Computed values

According to r²SCAN+rVV10 shifted to the HSE06 gap, Rb2K2OI2 (I4/mmm) has a refractive index at 589 nm (E ⊥ c) of 1.74 and a refractive index for 589 nm light polarised parallel to the c-axis of 1.79.
According to r²SCAN+rVV10, potassium hexaiodotellurate (K2TeI6) (P21/c) has an energy above the hull (EAH) of 0.0 meV atom⁻¹, an energy of cohesion of 2.31 eV/atom, a calculated density of 4.34 g/cm^3 and a formation enthalpy with spin-orbit coupling of -0.845 eV/atom.
According to DFT (r2SCAN), Zn2Pd4ZrMg (P4/mmm) has an imaginary part of the interband dielectric function at 0.5 eV of 52, an imaginary part of the interband dielectric function at 0.75 eV of 32, an imaginary part of the interband dielectric function at 1 eV of 20, an imaginary part of the interband dielectric function at 1.25 eV of 17, an imaginary part of the interband dielectric function at 1.5 eV of 14 and an imaginary part of the interband dielectric function at 2 eV of 12.
According to DFT (r2SCAN), Y2MnB6 (Pbam) has a magnetic moment of 0.0 μ_B/atom.